Calculated properties

PBEsol+D3(BJ) gives Mg3CdHg2Zn2Te8 (C2) an average electron effective mass of 0.10 m0.
PBE+D3(BJ) gives As substituting for Se (site 1 of 3) in Mo2Se3Te (Pmm2) (16.7% As) a lattice constant a of 3.349 Å, a cell length b of 12.63 Å, a length of lattice vector c of 5.791 Å, an average nearest-neighbor distance at the 3-coordinate dopant site of 2.539 Å and a relative variation of the volume per atom of -2.308 %.
GGA-PBEsol predicts that the (10-10) surface of fully lithiated graphite (LiC6) (11.2 Å thick film) has a work function φ of 5.57 eV.
GGA-PBE gives a P_O center in Rh2O3 (R-3c) (dopant: P, 16.7%) a lattice constant a of 5.343 Å, a length of lattice vector c of 14.54 Å, an average nearest-neighbor distance at the 4-coordinate dopant site of 2.185 Å and a relative variation of the volume per atom of 9.517 %.
GGA-PBEsol gives YInScAlO6 (R3) an average electronic part of the relative permittivity of 4.490, a polarization-averaged long-wavelength refractive index of 2.119 and an extraordinary minus ordinary refractive index of -0.074.
GGA-PBE predicts that the (0001) surface of alpha-quartz SiO2 (P3_221) (5.5 Å thick film) has an average nearest-neighbor distance of 1.581 Å, a distance between the top and bottom atomic planes of the slab of 4.667 Å and a smallest interatomic separation of 1.524 Å.
PBE0 gives NaSrIn3P4 (P-43m) a calculated largest energy gap near the Fermi level of 1.477 eV and a calculated energy gap between occupied and unoccupied states of 1.477 eV.
rev-vdW-DF2 gives a 2D form of SnBiSbTe4 (R3m) (1 layer thick) (remark: doubtful) an ionization potential of 5.21 eV.
SevenNet-0 (machine-learned potential) predicts that a neutral Se vacancy (site 1 of 4) in Zn5SSe4 (Cm) (30-atom cell, from the pure elements) has a formation enthalpy of 3.47 eV.
MEAM (force field) gives MnFe6 (C2/m) an average volume per atom of 11.8 Å³ per atom.
DFT-LDA gives Hg7Se2Te5 (Cm) an enthalpy of formation of -0.15 eV atom⁻¹.
rVV10 gives a 2D form of BN (P-6m2) (2L) a cleavage energy E_cl of 0.46 J/m2.
HSE06@PBE predicts that the (010) surface of AlAsN2O (Cc) (5.8 Å film) has a conduction band minimum below the vacuum level of 3.85 eV.
GGA-PBE predicts that MgPb3 (P-6m2) has a lattice constant a of 3.526 Å, a length of lattice vector c of 11.04 Å, a ρ_calc of 9.021 g/cc, an average nearest-neighbor distance of 3.319 Å and a smallest interatomic separation of 3.250 Å.
GGA-PBEsol predicts that a (010)-oriented slab of HfSnO4 (t_film ≈ 10 Å, surface ∥ parent {110}_tet, Se replacing the outermost O) has a D(E) averaged from about 0.2 eV below to about 0.2 eV above E_F of 0.076 states/eV per atom.
GGA-PBE predicts that the (001) surface of Ta2NbSi6 (C222) (13.2 Å thick film) has a surface energy of 2.39 J/m2.